Computed values

## anatase TiO$_2$:Sr (1 Sr replacing Ti, 1 O vacancy, 12-formula-unit cell), space group P1, lowest-energy configuration sampled, fully relaxed at zero pressure, a ≤ b in the parent anatase frame, single domain, strain held fixed, 0 K
r2SCAN+rVV10 with PBEsol's Born charges and ε∞ results
remark: this method missed its lab check; the anatase cell is partly reconstructed
ΔD/(ε$_0$ ΔE) along b between E = ±1 MV/cm: 42.4
electric-field-induced polarisation at 1 MV/cm along the stiffer of +b and −b: 3.59 μC/cm2
energy storage density at 1 MV/cm along b, in the stiffer direction: 1.78 J/cm³
induced dipole moment per unit volume at 1 MV/cm along the dielectrically softer sense of b: 3.75 μC/cm2
charged energy density for a b-axis field of 1 MV/cm with the dielectrically softer polarity: 1.87 J/cm³

## vacancy-compensated Sr-doped Pca2₁ HfO$_2$, Sr on 3.12% of cation sites and vacancies on 1.56% of O sites, (001) film, 0% biaxial strain, Hf$_{31}$SrO$_{63}$ SQS cell, homogeneous polarization switching via Pbcm with O crossing the cation planes
r2SCAN+rVV10 results
remark: this method missed its lab check; real films switch at far lower fields
intrinsic coercive field from the maximum slope of the switching path, forward: 19.0 MV/cm
intrinsic E$_c$ from the steepest slope of the path (backward): 18.3 MV/cm

## Si(001)-(2×1) surface terminated with hydrogen except at the reaction site, band of the Si-Cl stretch of Cl bonded to Si (mixed with the motion of the slab's own bonds; one mode per cell) at the reacting site before the step Cl* + H* → HCl(g) (with one atom from each of two neighbouring top atoms that aren't dimerised (SiH-Cl and SiH-H); each site atom also has an outer H), lateral cell size 2.4 nm²
r2SCAN+rVV10 results
mean internuclear distance r of the bonds taking part in the stretch: 2.072 Å
bond-parallel Cartesian force constant k$_∥$ between the two bonded atoms: 13.7 eV/Å²

## OH-terminated amorphous HfO$_2$ (6.7 OH nm⁻²), reaction O-H* + Ru(EtCp)2 → O-Ru(EtCp)* + EtCpH (Ru(EtCp)2 = bis(ethylcyclopentadienyl)ruthenium) at a full inhibitor layer of acetylacetone (enol) (bound by Hacac + OH* → C5H7O2* + H2O; 3.3 per nm²), lateral cell area: 1.19 nm²
r2SCAN+rVV10 results
remark: not checked against measurements; a higher saddle may lie on the way; a surface atom is drawn up, over an unknown barrier; an unconfirmed saddle; one patch of a glass that a learned potential made
apparent barrier (transition state vs. separated reactants): 3.69 eV
ΔE$_{TS}$, inhibited minus uninhibited surface, each at its best site: 3.01 eV

## 4H-silicon carbide, Al$_\text{C}$ defect, global-minimum configuration found for each charge state
HSE06 results
remark: the same atoms are lower as another defect; the spin is unsure; not checked against measurements
ε(+1/0) − E$_{VBM}$ at ΔV/V = -1.5% (hydrostatic): 1.469 eV
ε(+1/0) − E$_{VBM}$ at ΔV/V = +1.5% (hydrostatic): 1.404 eV
ε(+1/0) − E$_{VBM}$ at -2% biaxial (001) strain: 1.536 eV
ε(+1/0) − E$_{VBM}$ at +2% biaxial (001) strain: 1.186 eV
thermodynamic transition level (+1/0) relative to the valence band maximum, uniaxial stress along [100] giving +1% strain, energetically preferred orientation: 1.317 eV

## S at the coincidence interface of Cu(111) with C-terminated 3C-SiC(-1-1-1), substituting on the most compressed Cu site, one solute atom per 0.72 nm², matched at 13:9 surface cells, rotated by 13.9°, SiC strained by -1.4% and -1.4%
r2SCAN results
remark: not checked against measurements; an idealized interface, with no sites tried inside the SiC
solute segregation energy, referenced to a substitutional site in bulk Cu (negative values favour segregation): -1.04 eV

## Cl on S's site beside a vacancy of S across the layer in free-standing monolayer 2H-WS2
rev-vdW-DF2 results
remark: not checked against measurements
binding energy (> 0 is attractive) for neutral defects: 0.58 eV

## Ru2Si (space group Pnma)
r2SCAN results
remark: not checked against measurements
S$_F$, summed over both spins: 24.7 Å⁻²
average Fermi velocity: 3.36 ×10⁵ m/s
Fermi-level DOS per atom: 0.720 states/(eV atom)

## MgCl$_2$(10$\bar{1}$4) slab, reaction Mg(acac)* + Cl* → Mg vacancy + MgCl(acac)(g) at a top Mg atom (originally bonded to 5 Cl), lateral cell area of 1.56 nm²
RPBE//r2SCAN+rVV10 results
remark: not checked against measurements
energy cost of releasing the etch product from the surface into the gas phase: 1.09 eV

## gas-phase dissociation RhCp(NMe3) → Rh(NMe3) + Cp
B2GP-PLYP-D3(BJ)//ωB97X-D3(BJ) results
remark: not checked against measurements
energy required to break the bond at T = 0 K: 3.49 eV

## wurtzite AlN with Sc on 25% of the cation sites, stress-free, one quasi-random Al36Sc12N48 cell
HSE06 results
ε$_⊥$^S (static, E ⊥ c): 8.88
ε$_{zz}$ (static, z ∥ c) at constant strain: 11.86

## dissociation of adsorbed CH$_3$CH$_2$CH$_2$CH$_2$ into CH$_3$CH$_2$CH$_2$CH* and H* on Al-terminated θ-CuAl$_2$(001)
optB88-vdW//rev-vdW-DF2 results
remark: not checked against measurements
reaction energy relative to isolated adsorbed species, without coadsorbate interactions: 0.00 eV

## C (space group Fd-3m), Ba on C's site, neutral, 1e20 defects/cm³, 300 K, relaxation-time approximation
HSE06 (partly with r2SCAN force constants) + T-matrix and Boltzmann transport results
remark: the same calculation in r2SCAN missed its lab check; from a small supercell, whose images affect the defect strongly
frequency at which the cumulative κ$_L$ reaches 50% of its total: 11 THz
mean free path below which phonons carry 50% of the heat: 120 nm

## the gas-phase dissociative electron attachment e⁻ + WCl2Br3 → WClBr3⁻ + Cl
ωB97M-V//ωB97X-D3(BJ) results
remark: not checked against measurements; far from the other functionals
E$_{th}$ (thermochemical, 0 K): 0.13 eV

## *CF$_2$O → *CFO + *F over Cu(111)
RPBE//rev-vdW-DF2 results
remark: not checked against measurements
reaction energy relative to isolated adsorbed species, without coadsorbate interactions: 0.18 eV

## polar Pca2₁ phase of ZrO$_2$ with 6.25 cat.% La and H on 3.12% of anion sites, unstressed, one Zr$_{30}$La$_2$O$_{62}$H$_2$ special quasi-random structure, single-domain, long axis labelled 1, positive 3 along the polarization relative to the fluorite parent phase
HSE06 results
remark: not checked against measurements
C11: 318 GPa
C22: 376 GPa
C33: 369 GPa
C23: 126 GPa
C13: 93 GPa
C12: 125 GPa

## clean (0001) facet of Ru, tetrakis(dimethylamido)hafnium adsorbed on a full inhibitor layer of hexanethiol (bound by HexSH → C6H13S* + ½ H2; 5.7 per nm²), less one molecule per cell,, lateral cell area: 1.57 nm²
transition-state theory on r2SCAN+rVV10 results
remark: not checked against measurements; with estimated vibrations
log10(k$_{des}$/s⁻¹) for molecular desorption at 150 °C: 12.0

## gas-phase reaction MoO2F2 + SiH4 → MoO2HF + SiH3F
r2SCAN-D4//PBE0-D3(BJ) results
remark: not checked against measurements
ΔH‡ (298 K), one step, relative to separated reactants: 65.8 kJ/mol

## HfZrO4 (space group Pc), Mg on Hf's site, net spin 1 μB at charge -1 and 0 μB at charge -2
HISS results
remark: one charge is never the lowest (negative U); this method missed its lab check
double acceptor level (-/2-) above E$_v$: 1.67 eV
double acceptor level (-/2-) below E$_c$: 4.83 eV

## tantalum trialuminide (space group I4/mmm), O$_\text{i}$ defect, TiAl3 prototype, Pearson symbol tI8
PBEsol results
remark: not checked against measurements
ΔE$_f$ relative to the most stable O site (Al-rich limit set by E$_f$ = 0 for a native defect): 1.89 eV
ΔE$_f$ relative to the most stable O site (Ta-rich limit set by E$_f$ = 0 for a native defect): 0.00 eV
E$_f$ − E$_f$,min for O sites at mid-range chemical potentials: 0.76 eV

## loss of O⁻ from CrOBr$_2$ on gas-phase electron attachment to leave neutral CrBr$_2$
ωB97M-V//ωB97X-D3(BJ) results
remark: not checked against measurements; unsure, as CCSD(T) disagrees
E$_{th}$ (thermochemical, 0 K): 2.86 eV

## HF-induced Ti–N bond rupture in the oxidized titanium nitride surface model Ti(OH)$_3$-NHTi(OH)$_3$ under aqueous conditions, 3 additional explicit H₂O, etchant at 1 mol L⁻¹, path starting with binding of the new group at the metal center
ωB97M-V/SMD//B3LYP-D4 results
remark: this method missed its lab check; includes the metal's uptake of water; the metal may hold too few waters; forms with a further bridge, which can be much lower, were left out
G$_{rel}$ of the reactant complex (RC) at 25 °C, with the infinitely separated reactants set to zero: -30.5 kJ/mol
first transition-state free energy referenced to the reactants at infinite separation (titanium–fluorine bond formation, 25 °C): -24.6 kJ/mol
free energy at 25 °C of the intermediate with the bond unbroken and a new non-aqua ligand on the metal centre, relative to the isolated reactants: -49.3 kJ/mol
G(TS2) − G(separated reactants) for the Ti–N bond-breaking step at 25 °C: -26.9 kJ/mol
product-complex free energy at 25 °C, referenced to the free reactants: -103.7 kJ/mol

## the gas-phase dissociative electron attachment e⁻ + CHF2CF2 → C2F4⁻ + H, parent molecule: 1,1,2,2-tetrafluoroethyl radical
B2GP-PLYP-D3(BJ)//ωB97X-D3(BJ) results
remark: not checked against measurements
E$_{th}$ (thermochemical, 0 K): 2.18 eV

## α-quartz silicon dioxide, C$_\text{O}$-F$_\text{i}$ complex, charge -1, C1 symmetry, atom: the defect's F, with 1 C, 5 O and 4 Si as neighbours
r2SCAN results
on-site force constant along the stiffest axis (all other atoms fixed): 29.1 eV/Å²
on-site IFC (intermediate axis, other atoms fixed): 4.01 eV/Å²
smallest eigenvalue of the on-site force-constant matrix with all other atoms held fixed: 2.40 eV/Å²